First-principles data

formula	space group	case	functional	remark	vertical photoionization energy (electron release from charge 0) [eV]
monoclinic HfO2	P2_1/c	interstitial H, total spin moment of 0 μB in the +1 charge state and 1 μB in the 0 charge state, with a metastable structure in the 0 charge state	DD-r2SCAN	one charge is never the lowest (negative U); such values missed their lab check	1.71